First-principles data

PBEsol on r²SCAN geometries run on an extra In atom in amorphous Ir45Ta55, relaxed from the largest voids, mean over sites (remark: not checked against measurements; a learned potential made the glass) finished: solution energy with respect to elemental bulk In = 1.06 eV, solution energy at the transition state of the lowest-barrier hop (bulk In reference) = 2.60 eV
r2SCAN run on Ta2AlC (P6_3/mmc), Au at the Ta position (remark: not checked against measurements) finished: solution energy of Au relative to bulk Au and bulk Ta = 2.80 eV